DFT results

With r2SCAN+rVV10, we obtain for Pnma Sr2Sn(101) on P42/mnm TiO2(101), fit 2 a W_sep of 1.59 J m-2, a d_min (film–substrate) of 2.27 angstrom and an interface dipole of -1.71 eV.
With HSE06 with spin–orbit coupling, we obtain for the interface of InAs with In0.75Al0.25As0.1875P0.8125, strained to In0.75Al0.25As (001) a conduction band offset (In0.75Al0.25As0.1875P0.8125 relative to InAs) of 0.692 eV, a valence band offset (InAs relative to In0.75Al0.25As0.1875P0.8125) of 0.401 eV, a computed Eg(InAs) of 0.316 eV and a computed Eg(In0.75Al0.25As0.1875P0.8125) of 1.41 eV.
With r2SCAN+rVV10 with HSE06 band edges, we obtain for YPt3(110) on CuPN2(110), lattice match 2 (remark: this method failed a lab check: a barrier's change between two metals on one substrate) an electron barrier height of 2.12 eV and a hole barrier height of 1.16 eV.
Calculations on the W2C(111)/Sn(100) interface with r2SCAN+rVV10 yield a W_sep of 2.37 J m-2, a W_adh (upper limit 2 × metal surface energy) of 1.19 J m-2, an equilibrium contact angle of 0 deg and a film–substrate separation of 1.59 angstrom.
Calculations on the Sr2TiO4(001)/CuPd(110) interface with r2SCAN+rVV10 with HSE06 band edges yield an electron barrier height of 1.39 eV.
With r2SCAN+rVV10, we obtain for a PtCoO2(0001)/Au(111) stack a W_sep of 3.99 J m-2, a d_min (film–substrate) of 2.82 angstrom and a work function of PtCoO2 minus that of Au of -0.285 eV.
Calculations on Pm-3m SrTiO3(110) on P63/mmc AgCoO2(10-10) with r2SCAN+rVV10 with HSE06 band edges yield a valence band offset (SrTiO3 relative to AgCoO2) of -1.45 eV and a conduction band offset (SrTiO3 relative to AgCoO2) of -0.912 eV.
Calculations on hexagonal AlSc4N3 (P6_3/mmc) with r2SCAN meta-GGA yield a computed bandgap energy of 0.00 eV.
Calculations on the Rh/In2AsP(110) interface with r2SCAN with HSE06 band edges (remark: this method failed a lab check: a barrier's change between two contacts on one III–V crystal; this method failed a lab check: a barrier's change between two nitrides or other such compounds on Si or Ge) yield an electron barrier height of 0.0406 eV and a hole barrier height of 0.710 eV.
With HSE06 with spin–orbit coupling, we obtain for Al0.4375Ga0.5625As/Cd0.625Mg0.375S0.5625Se0.4375 on In0.6875Al0.3125P(110) (remark: this method failed a lab check: barrier for electrons) a conduction band offset (Cd0.625Mg0.375S0.5625Se0.4375 relative to Al0.4375Ga0.5625As) of -0.513 eV.
With r2SCAN+rVV10 with HSE06 band edges, we obtain for the Li3P(10-11)/BaSnO3(100) heterointerface a valence band offset (Li3P relative to BaSnO3) of 2.25 eV and a conduction band offset (Li3P relative to BaSnO3) of 0.955 eV.
Calculations on F-43m SiC(110) on Pbcn AlTaO4(010) with r2SCAN+rVV10 yield a W_sep of 1.82 J m-2, a d_min (film–substrate) of 1.68 angstrom and an interface dipole of 2.10 eV.
Calculations on a WC(10-10)/CoAl(100) stack, lattice match 2 with r2SCAN+rVV10 yield a W_sep of 6.89 J m-2, a d_min (film–substrate) of 2.01 angstrom and a work function of WC minus that of CoAl of 1.29 eV.
With r2SCAN+rVV10, we obtain for a TiCoSb(110)/BaSnO3(110) stack, lattice match 3 a W_sep of 2.50 J m-2, a d_min (film–substrate) of 1.79 angstrom and an interface dipole of 0.0642 eV.
With r2SCAN meta-GGA, we obtain for rhombohedral Ti3N2 (R-3c) a strain ε of the best symmetry-retaining coincidence lattice with GaN(0001) of 6.6 %, an area of the smallest interface cell matching the GaN(0001) substrate to within 2% of 167 Å², a misfit strain ε on the GaN(0001) substrate (optimal simple match with symmetry preserved) of 6.6 % and a misfit strain for the best simple lattice match to GaN(0001) of 6.6 %.
Calculations on I4/mcm Ta5Si3(110) on P3221 SiO2(01-11), fit 2 with r2SCAN+rVV10 yield a d_min (film–substrate) of 2.04 angstrom.
Calculations on a Pt(110)/PaAs2(001) stack, lattice match 2 with r2SCAN+rVV10 yield a W_sep of 3.34 J m-2, a d_min (film–substrate) of 2.57 angstrom and a work function of Pt minus that of PaAs2 of 0.896 eV.
Calculations on the interface of AlP0.75As0.25 with AlP0.875As0.125, strained to GaP (001) with HSE06 with spin–orbit coupling yield a conduction band offset (AlP0.875As0.125 relative to AlP0.75As0.25) of -0.0126 eV, a valence band offset (AlP0.75As0.25 relative to AlP0.875As0.125) of 0.111 eV, a computed Eg(AlAs0.25P0.75) of 1.98 eV and a computed Eg(AlAs0.125P0.875) of 2.07 eV.
Calculations on the InTaO4(010)/AlGaN2(010) [wurtzite (10-10)] heterointerface with r2SCAN+rVV10 with HSE06 band edges yield a valence band offset (InTaO4 relative to AlGaN2) of -1.66 eV and a conduction band offset (InTaO4 relative to AlGaN2) of -0.691 eV.
With r2SCAN with hybrid band edges, we obtain for the interface between Ca0.5Zr0.5O1.09N0.27 and 4H-SiC (remark: a learned potential made the glass; this method failed a lab check: barrier for electrons) an electron barrier height of 0.00500 eV.
With r2SCAN+rVV10, we obtain for a MnGa(001)/GaSe(0001) [P6_3/mmc] stack a d_min (film–substrate) of 2.41 angstrom.
With r2SCAN+rVV10, we obtain for the BaO-terminated BaZrO3(001)/Sb(0001) interface (remark: this method failed a lab check: a work of adhesion's change between two substrates) a W_sep of 0.310 J m-2 and a W_adh (upper limit 2 × metal surface energy) of 0.310 J m-2.
Calculations on the YOF(0001)/Ti(0001) interface with r2SCAN+rVV10 with HSE06 band edges yield an electron barrier height of 1.89 eV.
Calculations on a Mo3Te4(11-20)/AlGaAs2(100) [zincblende (110)] stack with r2SCAN+rVV10 yield a d_min (film–substrate) of 2.56 angstrom and an interface dipole of 0.414 eV.